First-principles data

Within r2SCAN+rVV10, Ga_Ni in Na2NiO2 (C2/m) (1 in 7) is found to have a net spin magnetic moment per cell of 1 μ_B and a largest atomic spin magnetic moment of 0.511 μ_B.
Within GGA-PBE, Na_Li in rock salt lithium hydride (1 in 27) is found to have an a-axis lattice constant of 4.059 Å, a ⟨dNN⟩ (dopant site, 6-fold coordination) of 2.157 Å and a relative change in volume per atom of 2.859 %.
Within optB88-vdW, WNbS2Se2 (P3m1) is found to have a density of states N(E) averaged over approximately EF ± 0.4 eV of 0.383 states/eV per atom.
a (11-20)-oriented MgCdZn3S5 surface (R3m) (7.7 Å film) was studied in LDA, where its surface formation energy equals 0.57 J/m².
a (11-20)-oriented MnNiTe2 surface (R-3m) (3.8 Å film) was studied in GGA-PBEsol (remark: doubtful), where its work function φ equals 4.68 eV.
a (010)-oriented VCoSi surface (Pnma) (3.6 Å film) was studied in GGA-PBE, where its calculated electronic band gap equals 0.00 eV.
ordered Hf0.5Zr0.5O2 (P2_1/c) was studied in SevenNet-0 (machine-learned potential), where its volume equals 13.0 Å³ per atom.
a (10-10)-oriented PtSeTe surface (P-3m1) (13.6 Å film) was studied in GGA-PBEsol, where its surface formation energy equals 0.73 J/m².
a (100)-oriented CoNiSi4 surface (C2/m) (18.5 Å film) was studied in GGA-PBE (remark: doubtful: it includes the strain energy of another functional's geometry), where its surface formation energy equals 1.29 J/m².
Within r²SCAN, Hf_Sc (site 1 of 2) in ordered Sc0.5Al0.5N (P-3m1) (1 in 12) is found to have a calculated max. energy gap near EF of 0.558 eV and a calculated HOMO-LUMO energy gap ΔEHL of 0.000 eV.
Within GGA-PBEsol, a (001)-oriented vanadium disilicide surface (Fddd) (6.2 Å film) is found to have a density of states N(E) averaged over approximately EF ± 0.2 eV of 1.052 states/eV per atom.
V_O (q = 0) (site 4 of 4) in CdSn5O6 (Pmm2) (24-atom cell) was studied in optB86b-vdW, where its density of states N(E) averaged over approximately EF ± 0.4 eV equals 0.136 states/eV per atom.
Within LDA, a (110)-oriented film of WMo2 (about 9 Å thick) is found to have a work function φ of 4.96 eV.
ellisite (Tl3AsS3) was studied in GGA-PBE, where its static dielectric constant ε0 equals 21.3.
Sn4SSe2Te (Pmmm) was studied in PET-OMat-S (machine-learned potential), where its frequency of the highest optical mode at Γ in the computed cell equals 155.3 cm^-1.
Al5P2As3 (I-4m2) was studied in LDA, where its calculated min. direct gap equals 1.475 eV.
Within HSE06@PBE, Sn_Ge (q = 0) (next to 2 Si and 2 Sn) in ordered Sn0.125Si0.375Ge0.5 (Pmm2) (32-atom cell) is found to have a calculated max. energy gap near EF of 0.629 eV and a calculated HOMO-LUMO energy gap ΔEHL of 0.629 eV.
ordered In0.375Al0.625As (Amm2) was studied in LDA, where its volume equals 24.0 Å³ per atom.
V_Cr (q = 0) in Cr3Ge (Pm-3n) (32-atom cell, Cr-rich) was studied in MACE-MPA-0 (machine-learned potential), where its defect formation energy equals 1.44 eV.
An ultrathin sheet of cadmium(II) iodide (R3m) (2 layers) was studied in HSE06+D3(BJ), where its ionisation energy equals 6.93 eV.
Within PBE+D3, the (11-20) surface of NaLaOSe (R3m) (4.0 Å film) (remark: doubtful: it includes the strain energy of another functional's geometry) is found to have a surface formation energy of 0.63 J/m².
Within r2SCAN+D4, a (001)-oriented cubic sodium selenoantimonate surface (18.5 Å film) is found to have an ionisation energy of 5.94 eV.
MnP-type NiSi (Pnma) was studied in GGA-PBE, where its ΔEf equals -0.48 eV/atom. As measured, NiSi (Pnma) has a formation enthalpy of -85.3 kJ/mol (298 K).
Within HSE06@PBE, Bi3SbS3Te3 (Pm) is found to have a calculated electronic band gap of 0.47 eV.